DFT results

## OH-terminated α-cristobalite SiO<sub>2</sub>(101) with 4.9 single Si-OH groups per nm², band of the antisymmetric C-H stretch of CH2 bonded to two C (mixed with the antisymmetric C-H stretch of CH2 bonded to C and Si; one mode per cell) at the reacting site after the step O-H* + Si(nPr)Cl3 → O-Si(nPr)Cl2* + HCl, lateral cell size 1.6 nm²
PBEsol results
remark: not checked against measurements; the product may have lower forms
infrared intensity (per cell, field normal to the surface): 1.0 km/mol